DFT results

formula  case  functional  remark  result
O vacancy in the vicinity of the a-SiO₂/a-ZrO₂ interface  site in the amorphous ZrO₂ film, 4.7 Å off interface 2, CN = 2 (Zr)  DFT (r2SCAN)  one site in one model; a metastable level in HSE06; the glass itself may hold the carrier; includes a wider rearrangement of the stack; not converged with the cell's size; an unsure charge correction; a lower structure may be missing; the same calculation in HSE06 missed its lab check  +2/+1 trap level above the valence band edge of amorphous ZrO₂ 3.86 eV
h-BN  pair made of O at the N position and O at the N position (ON–ON), at the measured lattice, charge 0, atom: O with 2 B at 1.36 to 1.40 Å, part of the defect  r2SCAN ΔSCF  such values missed their lab check  O 1s core-level shift with respect to O_N in the +1 charge state -4.19 eV; initial-state term of ΔEB(O 1s) (reference: O on the N site, defect charge +1) -4.14 eV; final-state relaxation contribution to the O 1s BE shift (reference: O on the N sublattice at charge +1) -0.05 eV
amorphous phase of In-Ga-Zn-O with 3:2:1 cation stoichiometry  O atom (bonded to 3 In and 1 Ga at 2.07 to 2.35 Å), non-defective cell, melt-quench realization 8  DFT (r2SCAN)  such values missed their lab check; a learned potential made the glass  ¹⁷O quadrupolar coupling constant C_Q -1.80 MHz; EFG asymmetry parameter η 0.36
Si–H cleavage through NH₃-assisted water attack on SiF₃-H in aqueous solution  3 additional explicit water molecules, 1 M etchant, associative mechanism  r2SCAN-D4/SMD//B3LYP-D4  this method missed its lab check  free energy of activation ΔG_act (25 °C, max. rise from reactants or any prior minimum) 70.5 kJ/mol; log10(k_Eyring/s⁻¹) per bond at 25 °C with 1 mol/L etchant 0.4